* gas-phase reaction BiH2(OEt) → BiH2(OH) + C2H4: transition-state theory on ωB97M-V//PBE0-D3(BJ) (remark: not checked against measurements) log10 of the high-pressure rate constant in s⁻¹ (200 °C) -14.7, log10 of the high-pressure rate constant in s⁻¹ (300 °C) -9.7, log10 of the high-pressure rate constant in s⁻¹ (400 °C) -6.2
* interstitial H in amorphous In-Ga-O with an In/Ga atomic ratio of 2/1, 180-atom sample no. 3: HISS + transition-state theory with r2SCAN prefactors (remark: a learned potential made the glass; the activation energy is too high, to judge by measurements) log10 of the defect's diffusivity in cm²/s (charge +1, at 100 °C) -21.8, log10 of the defect's diffusivity in cm²/s (charge +1, at 200 °C) -17.4, log10 of the defect's diffusivity in cm²/s (charge +1, at 300 °C) -14.5, log10 of the defect's diffusivity in cm²/s (charge +1, at 400 °C) -12.5
* N2H4 adsorbed on OH-terminated amorphous SiO2 (4.1 OH nm⁻²), coverage 0.69 per nm², intact: RPBE-D3//r2SCAN+rVV10 (remark: the same calculation in r2SCAN+rVV10 missed its lab check; one small patch, and a learned potential made the glass; the surface is metastable, as it has a lower form) adsorption energy (negative if bound) -1.07 eV
* the reaction OBO* → BO* + O* on Rh(111): rev-vdW-DF2 O-B distance in the transition state (breaking bond) 1.92 Å, magnitude of the transition state's imaginary frequency (rigid slab) 410 cm-1, net Bader charge on the adsorbate in the transition state -0.74 e, zero-point correction to the forward barrier -0.05 eV
* polar orthorhombic Hf0.5Zr0.5O2 with Si substituting for 6.25% of the cations, (001) film at -2% biaxial strain, one quasi-random Hf15Zr15Si2O64 cell, single domain, axis 1 the long one and 3 along the polarization as counted from fluorite: DFT-PBEsol (remark: not checked against measurements) piezoelectric constant e33 -1.41 C/m², piezoelectric constant e31 -2.15 C/m², piezoelectric constant e32 -2.29 C/m², piezoelectric constant e15 -0.35 C/m², piezoelectric constant e24 0.96 C/m²
* gas-phase reaction [Al(vinyl)3]2 → 2 Al(vinyl)3: a collision-limit estimate on r2SCAN-D4//PBE0-D3(BJ) (remark: not checked against measurements) log10 of an upper bound on the high-pressure rate constant in s⁻¹ (200 °C) 6.0, log10 of an upper bound on the high-pressure rate constant in s⁻¹ (300 °C) 8.1, log10 of an upper bound on the high-pressure rate constant in s⁻¹ (400 °C) 9.6
* AlMe2Cl adsorbed on GaN(0001), with H on three in four of the top Ga atoms, coverage 0.95 per nm², intact: HSE06-D3//r2SCAN+rVV10 (remark: not checked against measurements; the slab has an unscreened polarization field; counts from the monomer, though the vapour can be largely dimers; a bond of the surface opens) adsorption energy (negative if bound) -2.08 eV
* Cl at the Σ13 (510)[001] symmetric tilt grain boundary in fcc Cu, substituting for Cu 1.5 Å from the boundary plane, one solute atom per 0.98 nm²: DFT (r2SCAN) (remark: this method missed its lab check; the solute relaxes over 1 Å off that site) segregation energy from a substitutional site in bulk Cu (negative if bound) -1.09 eV